Calculations on a (110) slab of ordered MgS₀.₅Se₀.₅ (#122) (film thickness 8.2 Å) with r2SCAN meta-GGA yield an electron affinity of 2.9 eV.
With MS-PBEl, we obtain for the (11-20) surface of InAuCuBi (P3m1) (8.7 Å film) a work function Φ of 4.3 eV.
With r2SCAN meta-GGA, we obtain for a substitutional manganese atom (MnCr) (14-fold site) in chromium (#223) (1/32 substitution) a substitutional energy of 0.4 eV.
Calculations on ordered Sn₀.₆Ge₀.₁Si₀.₃ (#1) with DFT-LDA yield a density of states within about 0.4 eV of the Fermi energy of 0.164 states/eV per atom.
With optB88-vdW, we obtain for a neutral indium vacancy defect (VIn) (site 3 of 3) in In₃GaAl₃N₇ (#160) (42-atom supercell, elemental reference states) (remark: doubtful: it includes the strain energy of another functional's geometry) a ΔE_f of 5.6 eV.
With mBEEF, we obtain for ruthenium incorporated on the cobalt sublattice (RuCo) in PuCo₂ (#227) (25% Ru substitution) (remark: doubtful) a density of states within about 0.4 eV of the Fermi energy of 1.906 states/eV per atom, a spin polarisation of the electronic states near the Fermi level of 76.80 %, a total spin moment m_s of the cell of 6.1 Bohr magnetons and a largest single-site spin moment (m_max) of 5.416 Bohr magnetons.
With GGA-PBEsol, we obtain for the (0001) surface of HoOF (R-3m) (18.8 Å film) a γ_surf of 1.1 J/m^2.
Calculations on a (100) slab of La₄GaSb (#15) (film thickness 12.3 Å) with r2SCAN meta-GGA yield a density of states within about 0.2 eV of the Fermi energy of 1.105 states/eV per atom.
With GGA-PBEsol, we obtain for AlCoNiAg (#47) a magnetic moment per atom of 0.2 μB per atom.
With HSE12, we obtain for ordered Sr₀.₅Ca₀.₅Ga (#38) a density of states within about 0.2 eV of the Fermi energy of 0.347 states/eV per atom and an average band velocity magnitude at E_F of 6.861 10⁵ m/s.
Calculations on zirconium incorporated on the tin sublattice (ZrSn) in NaCl-type tin telluride (1/16 substitution) with r2SCAN meta-GGA (remark: doubtful: the moment doesn't fit the electron count, so bands are partly filled on this k-mesh) yield a total spin moment m_s of the cell of 1.361 Bohr magnetons and a largest single-site spin moment (m_max) of 0.788 Bohr magnetons.
Calculations on iron incorporated on the gallium sublattice (FeGa) (site 2 of 3) in InGa₅PAs₅ (#3) (1/10 substitution) with r2SCAN meta-GGA yield a substitutional energy of 1.6 eV.
With r²SCAN+D3(BJ), we obtain for a sheet of TaMoS₂Se₂ (#26) (number of layers: 1) a density of states within about 0.2 eV of the Fermi energy of 0.448 states/eV per atom.
With HSE06 hybrid DFT, we obtain for W substituting for Zr in Zr (Fm-3m) (1 in 27) a substitutional energy of 1.4 eV.
With r²SCAN+rVV10, we obtain for a (100) slab of Ti₂CuH₂ (#139) (film thickness 9.3 Å) a calculated band-gap energy of 0.0 eV.
Calculations on Cd substituting for In in Cu2In (Fd-3m) (1 in 8) with DFT-LDA (remark: doubtful) yield a density of states within about 0.4 eV of the Fermi energy of 0.334 states/eV per atom.